Computed values

We ran HSE06+SOC on Se for Si in the film (site 14, with 5 Ti and 2 Si as neighbours) at a contact of amorphous Ti0.50Si0.50 on Si, wide sample 6 and found that its segregation energy from the bulk is -1.85 eV and its shift of the electron barrier is 0.034 eV.

We ran r2SCAN (CP2K, relaxed) on the O–Si⁴⁺–O hop of S around site 128 (∠Si–O–Si = 166° and 131°) in a-SiO2 with one VO and found that its energy change in the hop is -0.237 eV and its migration barrier is 2.02 eV.

When substitutional B on Si site 8 (7 Ti and 1 Si neighbors) in the film of the amorphous Ti0.50Si0.50/Si contact (sample 1) is calculated with a tunnelling model on r2SCAN (VASP, relaxed), the log10 of the contact resistivity in Ω cm² is -8.64.

We ran r2SCAN (VASP) on O-covered Mo(110) under a strain of -3% and found that its O adsorption energy at 1/4 ML is -4.29 eV, its O adsorption energy from 1/4 to 1/2 ML is -3.98 eV, its change in work function at 1/4 ML is 0.17 eV and its upright O vibration at 1/4 ML is 527 cm⁻¹.

We ran PET-MAD (a learned potential) on the C jump along the Si3+–O–Si4+ linkage in +0.2%-strained amorphous SiO2 with a single O vacancy (across site 2, Si–O–Si bond angle of 117°) and found that its energy change in the hop is -0.062 eV and its migration barrier is 1.50 eV.

We ran PET-MAD (a learned potential) on O_ads on Ir(111) covered with one monolayer of Ru and found that its O adsorption energy at 1/4 ML is -3.74 eV, its O adsorption energy from 1/4 to 1/2 ML is -3.41 eV, its O adsorption energy from 1/2 to 1 ML is -2.42 eV and its upright O vibration at 1/4 ML is 519 cm⁻¹.

When O_ads on Au(111) covered with one monolayer of Ag is calculated with HSE06 (our DFT code), the O adsorption energy at 1/4 ML is 0.113 eV and the change in work function at 1/4 ML is 1.42 eV.

When the in-film In-on-Si substitution with 4 Ti and 3 Si neighbours at the a-Ti0.50Si0.50-on-Si contact (site 10, wide sample 10) is calculated with PET-MAD (a learned potential, unrelaxed), the segregation energy from the bulk is -1.05 eV.

We ran r2SCAN (VASP, relaxed) on B for Si in the film (site 8, with 7 Ti, 1 Ge and 1 Si as neighbours) at a contact of amorphous Ti0.50(Si,Ge)0.50 on Si0.5Ge0.5, sample 17 and found that its segregation energy from the bulk is 0.363 eV, its shift of the electron barrier is 0.0937 eV and its volume added by the dopant is 1.04 Å³.

When a (11-24) grain boundary in Ru with B in hole 1 is calculated with PET-MAD (a learned potential), the segregation energy per defect is -2.28 eV, the boundary energy is 0.564 J/m² and the excess volume is 0.419 Å.

When O2 on clean Au(111) is calculated with the mean of r2SCAN and BEEF-vdW, the O2 dissociation barrier is 1.7 eV, the O2 dissociative adsorption energy is 0.102 eV and the work function before O2 arrives is 5.36 eV.

We ran the mean of r2SCAN and BEEF-vdW on oxygen on a monolayer of Ir on Ru on Os(0001) and found that its O adsorption energy at 1/4 ML is -1.53 eV, its O adsorption energy from 1/4 to 1/2 ML is -1.03 eV, its O adsorption energy from 1/2 to 1 ML is -0.0842 eV and its energy of swapping the top two layers under oxygen is -0.18 eV/atom.

We ran PET-MAD (a learned potential) on a (10-12) grain boundary in Ru with C in hole 1 and found that its segregation energy per defect is -0.12 eV, its boundary energy is 0.627 J/m² and its excess volume is 0.391 Å.

When oxygen on a monolayer of Re on Ir on Re(0001) at +6% strain is calculated with the mean of r2SCAN and BEEF-vdW, the O adsorption energy at 1/4 ML is -3.88 eV, the O adsorption energy from 1/4 to 1/2 ML is -3.63 eV, the O adsorption energy from 1/2 to 1 ML is -3.31 eV, the change in work function at 1/4 ML is 0.02 eV, the upright O vibration at 1/4 ML is 470 cm⁻¹ and the energy of swapping the top two layers under oxygen is 0.42 eV/atom.

We ran RPA (GPAW) on oxygen adsorbed on a single atomic layer of rhenium over osmium on platinum (111) subjected to +2% strain and found that its O adsorption energy at 1/4 ML is -3.75 eV.

When O/Re(1 ML)/Os(0001) (ε = +2%) is calculated with r2SCAN (VASP, four layers), the O adsorption energy at 1/4 ML is -3.78 eV, the O adsorption energy from 1/4 to 1/2 ML is -3.60 eV, the change in work function at 1/4 ML is -0.092 eV and the upright O vibration at 1/4 ML is 546 cm⁻¹.

When Al for Si in plane 4 (site 1, with 4 Si as neighbours) at a contact of amorphous Ti0.50Si0.50 on Si, sample 11 is calculated with r2SCAN (VASP, relaxed), the segregation energy from the bulk is -0.871 eV, the shift of the electron barrier is 0.486 eV and the volume added by the dopant is 2.27 Å³.

When the Pb atom jumping along Si(0)–Si(III)–O in Si(001)/SiO2 interface model A (entry 5, Si–Si = 2.33 Å, Si–O–Si = 131°) at strain ε = +3.0% is calculated with HSE06 (CP2K, on a learned potential's structure, mesh: 2), the formation energy relative to the atom in crystalline Si is 2.61 eV and the energy change in the hop is 0.631 eV.

We ran PET-MAD (a learned potential) on a Σ3(111) grain boundary in Cu with its roomy atom taken out and O for its tight atom, in a 3-fold cell and found that its segregation energy per defect is -0.143 eV and its excess volume is 1.44 Å.

When S substituting for Ge in plane 1 (site 3, 1 Ge and 3 Si neighbors) at the a-Ti0.50(Si,Ge)0.50/Si0.5Ge0.5 interface, sample 15 is calculated with r2SCAN (VASP, relaxed), the segregation energy from the bulk is -1.77 eV, the shift of the electron barrier is -0.507 eV and the volume added by the dopant is -0.00221 Å³.

We ran PET-MAD (a learned potential) on O migration along Si⁰–Si²⁺–O at the Si(001)/SiO2 interface (model A, entry 10, Si–Si distance 2.37 Å, Si–O–Si angle 138°) and found that its energy change in the hop is 5.32 eV and its migration barrier is 5.32 eV.

When the S-decorated Σ9(114) GB of W (interstitial position 1) is calculated with r2SCAN (VASP, on a learned potential's structure, coarse mesh), the segregation energy per defect is -2.92 eV.

When a Σ5(310) grain boundary in Mo with O in hole 3 and C for its roomy atom and O for its tight atom is calculated with LDA (SIESTA, unrelaxed, minimal basis), the specific resistance is 1.104 fΩ m².

We ran PET-MAD (a learned potential) on a Σ5(210) rhodium grain boundary with silicon occupying interstitial position 1 and found that its segregation energy per defect is -1.65 eV, its boundary energy is -0.269 J/m² and its excess volume is 0.899 Å.